formula, symmetry, functional, ΔEf [eV atom⁻¹]
monoclinic bismuth oxide iodate (BiO(IO3)), P21, DFT-r2SCAN, -0.71